Simulation summary

formula; symmetry; method; formation energy [eV per atom]
O4Sr3V; #13; r²SCAN; -2.67
MgAgPdAu; Pmmm; PET-OMAD-S (machine-learned potential); -0.44
Al2Ga2SeTe5; #8; r2SCAN+D3(BJ); -0.48
C2Nb3; #127; HSE; -0.30